Simulation summary

crystal; symmetry; system; theory; remark; result
α-quartz silicon dioxide; -; F at the O position adjacent to Al at the Si position, charge -1, spin 1/2, about C1 symmetry, nucleus: O with 2 Si at 1.60 to 1.65 Å, 1.65 Å from the atom with the most spin; DFT-HSE06; this charge is never the stable one; "¹⁷O isotropic hyperfine coupling constant -59.7 MHz; ¹⁷O anisotropic HFCC A_aniso (A∥ = A_iso + 2A_aniso) -3.45 MHz; ¹⁷O nuclear quadrupole coupling e²Qq/h -5.75 MHz; EFG asymmetry (V_xx − V_yy)/V_zz 0.22; spin density integrated over the atom's Voronoi cell 0.027 electrons; integrated s spin density inside the atomic PAW sphere 0.006 electrons"
monoclinic HfO2; P21/c; S on O's site, charge +1, spin 1/2, on the O site with 3 Hf at a mean 2.08 Å, about C1 symmetry, nucleus: O with 3 Hf at 2.06 to 2.23 Å and 1 S at 2.35 Å, 2.35 Å from the atom with the most spin; PBEsol on HSE06 geometries; this charge is never the stable one; "¹⁷O isotropic hyperfine coupling constant -34.4 MHz; ¹⁷O anisotropic HFCC A_aniso (A∥ = A_iso + 2A_aniso) -39.9 MHz; ¹⁷O nuclear quadrupole coupling e²Qq/h -2.79 MHz; spin density integrated over the atom's Voronoi cell 0.251 electrons"